DFT results

We ran r2SCAN+rVV10 on MeOH adsorbed on Si(111), with one H on each top Si atom (coverage 0.87 per nm², intact) and found that its shortest nonbonded distance from adsorbate H to surface H is 2.07 Å, its largest change in C-H bond length on adsorption is 0.002 Å, its largest change in O-H bond length on adsorption is 0.002 Å and its largest change in C-O bond length on adsorption is 0.001 Å.
When EtOH adsorbed on 4H-SiC(0001), with one H on each top Si atom (coverage 1.02 per nm², intact) is calculated with r2SCAN+rVV10, the shortest nonbonded distance from adsorbate H to surface H is 2.05 Å.
When SiMe4 adsorbed on α-cristobalite SiO2(101) with 4.9 Si-CH3 per nm² (adsorbed as the whole molecule, 0.61 per square nanometre) is calculated with r2SCAN+rVV10, the shortest nonbonded distance from adsorbate H to surface H is 2.23 Å.
We ran r2SCAN+rVV10 on SiMe3Cl adsorbed on TiN(111), with a full layer of NH in the places of the next N (adsorbed as the whole molecule, 1.08 per square nanometre) (remark: an idealized termination) and found that its shortest nonbonded distance from adsorbate H to surface H is 2.10 Å and its largest change in Si-Cl bond length on adsorption is 0.013 Å.
When Ru(EtCp)2 adsorbed on diamond(100)-(2×1), with one H on each dimer atom (adsorbed as the whole molecule, 0.99 per square nanometre) is calculated with r2SCAN+rVV10, the shortest nonbonded distance from adsorbate H to surface H is 2.04 Å and the largest change in Ru-C bond length on adsorption is -0.013 Å.